DFT results

r²SCAN gives Ni2PdRu (space group P4/mmm, #123) a nearest neighbours (Ni–Ru) of 2.53 Å and a nearest neighbours (Pd–Pd) of 2.63 Å.

r²SCAN+U+rVV10 predicts that Cl8CsMnSn2 (space group P-1, #2) has an electron density of states mass of 4.4 m_e, an effective density of conduction states at 300 K of 2.3e+20 per cm³, a distance to the next conduction band of its spin of 2.82 eV, a distance to the conduction bottom of the other spin of 2.15 eV, a hole mass of 2.6 m_e and a hole density of states mass of 3.4 m_e.